Computed values

Formula  System  Functional  Remark  ΔEB(Ga 1s, initial state) with respect to the pristine-film Ga average [eV]  Ga 1s BE shift (initial state only, same atom, defective minus pristine) [eV]
amorphous In-Ga oxide (In:Ga = 1:5)  Ga atom (with a share of the trapped electrons; neighbours O at 1.88, 1.97 and 1.99 Å; nearest metal Ga at 2.63 Å; 1.53 Å from the defect) at an O vacancy (charge 0; the missing O was bonded to 3 Ga; nearest metals Ga at 1.5 Å, Ga at 1.7 Å, Ga at 1.9 Å, Ga at 3.6 Å and Ga at 3.6 Å)  r²SCAN  not checked against measurements; a learned potential made the glass; with the core hole its sign may differ  0.15  -0.17